formula	case	method	remark	reaction energy to the adsorbed products, relative to the separated reactants [eV]
amorphous Si3N4 with surface densities of 4.3 NH2 and 4.3 NH per nm²	reaction N-H* + Ru(tmm)(CO)3 → N-Ru(CO)3(tmm·H)* (Ru(tmm)(CO)3 = tricarbonyl(trimethylenemethane)ruthenium) at a full inhibitor layer of phenol (bound by phenol → C6H5O* + H*; 1.7 per nm²), less one molecule per cell,, surface cell area 1.16 nm²	rev-vdW-DF2//r²SCAN+rVV10	not checked against measurements; its edge-sharing tetrahedra may be unusually reactive; one patch of a glass that a learned potential made; the slab has a lower form	-0.24